Calculated properties

Crystal & System & Method & Remark & Log10 of the rate constant in s⁻¹ (200 °C) & Log10 of the rate constant in s⁻¹ (300 °C) & Log10 of the rate constant in s⁻¹ (400 °C) \\
\hline
outward N diffusion at Rh(111) & 1.8 × 10¹⁴ N atoms/cm², migration from the most favorable site 2.15–4.3 Å deep to the most favorable one no deeper than 2.15 Å & r2SCAN+rVV10 + harmonic transition-state theory on rescaled rev-vdW-DF2 geometries and vibrations & the slab may have a lower magnetic state & -6.7 & -3.3 & -0.9 \\